DFT results

| crystal | case | method | remark | total binding energy of the two coadsorbed reactants relative to the free molecules and surface (negative if bound) [eV] |
|---|---|---|---|---|
| α-cristobalite SiO2(101) with 4.9 single silanols per nm² | etch step (*NH)Si(CH3)3 + HF(g) + H2O(g) → *NH2 + H2O(g) + SiF(CH3)3(g) (HF breaking the last Si-N back bond, with H2O as the proton's relay), 1.63 nm² cell | r2SCAN+rVV10 | not checked against measurements; a proton is already shared or passed in the adsorbed state | -1.64 |